First-principles data

Calculations on a Cl substitutional on C in 4H-SiC [P6₃mc] (4H phase, 1×10²⁰ cm⁻³ defects on C h sites, charge state +3, without free-carrier scattering) with HSE06 (partly with r2SCAN force constants) + T-matrix and Boltzmann transport (remark: the same calculation in r2SCAN missed its lab check on dopants that give free carriers; the defect's scattering is probably a little low; from a small supercell, whose images affect the defect strongly) yield an average phonon-defect scattering rate at 2 THz due to force-constant changes only of 0.14 ns⁻¹, an average phonon-defect scattering rate at 3 THz due to force-constant changes only of 0.74 ns⁻¹, an average phonon-defect scattering rate at 4 THz due to force-constant changes only of 2.6 ns⁻¹, an average phonon-defect scattering rate at 6 THz due to force-constant changes only of 26 ns⁻¹, an average phonon-defect scattering rate at 8 THz due to force-constant changes only of 160 ns⁻¹ and an average phonon-defect scattering rate at 12 THz due to force-constant changes only of 92 ns⁻¹.